First-principles data

formula  case  method  remark  E_vac − E_CBM [eV]
BiSb3Te6  sheet  PBEsol  -  4.3
WMoO6  sheet  PBE  doubtful  7.5
Au2SO4 (aurous sulfate)  nanosheet  r2SCAN+SOC  -  3.9
Bi2Sb4Se6Te3  nanosheet  PBE  -  4.8
GeSe  sheet  PBEsol  -  3.4
MgCaCl4  nanosheet  PBEsol  -  2.7
Zr2SnPtSe8  sheet, -1.6% uniaxial strain along a shortest lattice vector  LDA  -  5.3
HfNCl  sheet  PBE  -  4.4